Computed values

YCo₂B₂ (C2/c) | r2SCAN | Y 4d contribution to N(EF) in states per eV per Y atom: 0.18 | Co 3d contribution to N(EF) in states per eV per Co atom: 0.35 | B 2p contribution to N(EF) in states per eV per B atom: 0.11
Sr₄AgIn₃ (P4/mmm) | r2SCAN | Sr 4d contribution to N(EF) in states per eV per Sr atom: 0.45 | Ag 4d contribution to N(EF) in states per eV per Ag atom: 0.026 | In 5s contribution to N(EF) in states per eV per In atom: 0.034 | In 5p contribution to N(EF) in states per eV per In atom: 0.64
MoSi2-type HfPd₂ | r2SCAN | Hf 5d contribution to N(EF) in states per eV per Hf atom: 0.94 | Pd 4d contribution to N(EF) in states per eV per Pd atom: 0.15
Y₄CTe₃ (Cmmm) | r2SCAN+rVV10 | Y 4d contribution to N(EF) in states per eV per Y atom: 0.54 | C 2p contribution to N(EF) in states per eV per C atom: 0.061 | Te 5s contribution to N(EF) in states per eV per Te atom: 0.004 | Te 5p contribution to N(EF) in states per eV per Te atom: 0.076
Hf₄Co₃Al₁₆ (P4/mmm) | r2SCAN | Hf 5d contribution to N(EF) in states per eV per Hf atom: 0.65 | Co 3d contribution to N(EF) in states per eV per Co atom: 0.57 | Al 3p contribution to N(EF) in states per eV per Al atom: 0.13
Cu3Au3Zn8 (P-1) | r2SCAN | Cu 3d contribution to N(EF) in states per eV per Cu atom: 0.082 | Au 5d contribution to N(EF) in states per eV per Au atom: 0.058 | Zn 3d contribution to N(EF) in states per eV per Zn atom: 0.005
CaNi₃RhC (P6/mmm) | r2SCAN | Ca 3d contribution to N(EF) in states per eV per Ca atom: 0.12 | Ni 3d contribution to N(EF) in states per eV per Ni atom: 0.57 | Rh 4d contribution to N(EF) in states per eV per Rh atom: 1.09 | C 2p contribution to N(EF) in states per eV per C atom: 0.31
Li₃PuSb₂ (P3̄m1) | r2SCAN | Pu 6d contribution to N(EF) in states per eV per Pu atom: 0.010 | Pu 5f contribution to N(EF) in states per eV per Pu atom: 0.44 | Sb 5s contribution to N(EF) in states per eV per Sb atom: 0.00 | Sb 5p contribution to N(EF) in states per eV per Sb atom: 0.006